Simulation summary

| Crystal | Symmetry | Case | Functional | Enthalpy difference with respect to the P42/mnm structure [meV per atom] |
|---|---|---|---|---|
| CSe<sub>2</sub> | Pa-3 | P = 2 GPa | r2SCAN+D3(BJ) | -16.40 |